Calculated properties

| compound | symmetry | method | density of states within about 0.4 eV of the Fermi level [states/eV per atom] |
|---|---|---|---|
| YRu2CP | C2/c | BEEF-vdW | 0.370 |